DFT results

## reaction [NbO(O₂)(OH)(H₂O)₃] + H₂O₂ ⇌ [Nb(O₂)₂(OH)(H₂O)₃] + H₂O in aqueous solution, ligand, in any protonation state: peroxide
ωB97M-V/SMD//B3LYP-D4 with 12 explicit outer waters plus a DLPNO-CCSD(T) correction found without them results
remark: not checked against measurements, and ωB97M-V/SMD's mean absolute error on binding constants is 1.8 log units
log Keq at 25 °C: 4.8

## [TaO(OH)₃(H₂O)₂](aq) + C₂H₅NO₂ ⇌ [Ta(C₂H₄NO₂)(OH)₄](aq) + 2 H₂O, ligand, in any protonation state: acetohydroxamate
LC-ωPBE-D3(BJ)/SMD//B3LYP-D4 with no outer waters results
remark: not checked against measurements, and ωB97M-V/SMD's mean absolute error on binding constants is 8.1 log units
log Keq at 25 °C: 10.4